Calculated properties

## gaseous IrCl3(NH2)⁺, singlet, cation of: amidotrichloroiridium
ωB97X-D3(BJ) results
shortest center-to-ligand Ir-Cl distance: 2.154 Å
longest Ir(center)–Cl(ligand) distance: 2.212 Å
d(Ir–N): 1.798 Å
smallest Cl–Ir–Cl bond angle: 97 °
max. bond angle Cl-Ir-Cl: 123 °
smallest chlorine–iridium–nitrogen angle: 91 °